DFT results

At the RPBE level, Sn2Ta2TiSe10 (space group P3m1) (remark: doubtful: it includes the strain energy of another functional's geometry) shows an energy of formation of -0.5 eV/atom.

According to DFT (PBE), As₁₂FeIr₂LaMn (space group P1̄, no. 2) has an energy of formation of -0.5 eV/atom.

At the SevenNet-l3i5 (machine-learned potential) level, LiCuI2 (space group P4/mmm) shows an energy of formation of -0.6 eV/atom.

At the r2SCAN meta-GGA level, Co₄GaMn₂Tl (space group R3̄m, no. 166) (remark: doubtful: it includes the strain energy of another functional's geometry) shows an energy of formation of 0.0 eV/atom.

At the DFT (PBE) level, zinc-blende AlP (space group F-43m) shows an energy of formation of -0.6 eV/atom. In experiments on AlP (F-43m), the formation enthalpy is -39.8 kcal/mol (298 K).

According to DFT (PBE), Ge₂HfO₈Ti (space group I4̄, no. 82) has an energy of formation of -2.3 eV/atom.

According to revPBE, C₂N₃Nb₅ (space group C2/m, no. 12) has an energy of formation of -0.9 eV/atom.

According to DFT (PBE), Sc2In2BN5 (space group R3m) (remark: doubtful: it includes the strain energy of another functional's geometry) has an energy of formation of -0.3 eV/atom.

At the MACE-MPA-0+D3(BJ) (machine-learned potential) level, Ca₂O₆TiZr (space group Pmm2, no. 25) shows an energy of formation of -3.3 eV/atom.

At the DFT (PBE) level, Ge2ZrHfO6 (space group Pmm2) (remark: doubtful: it includes the strain energy of another functional's geometry) shows an energy of formation of -2.3 eV/atom.

According to SCAN, C₅Si₃Ta₂ (space group P3m1, no. 156) (remark: doubtful: it includes the strain energy of another functional's geometry) has an energy of formation of -0.1 eV/atom.

At the DFT (PBE) level, InMg₂N (space group Cmcm, no. 63) shows an energy of formation of -0.4 eV/atom.

At the SevenNet-l3i5 (machine-learned potential) level, strontium sulfite (SrSO₃) (space group P2₁/m, no. 11) shows an energy of formation of -2.2 eV/atom. When SrSO3 (phase not stated) is measured, the formation enthalpy is -1177 kJ/mol (298 K).

According to DFT-LDA, γ′-CFe₄ (remark: doubtful: it includes the strain energy of another functional's geometry) has an energy of formation of 0.1 eV/atom.

According to DFT (PBE), MgO₈Zr₄ (space group R3̄m, no. 166) (remark: doubtful: it includes the strain energy of another functional's geometry) has an energy of formation of -2.9 eV/atom.

According to DFT (PBE), C₅GeSi₄ (space group R3m, no. 160) has an energy of formation of -0.1 eV/atom.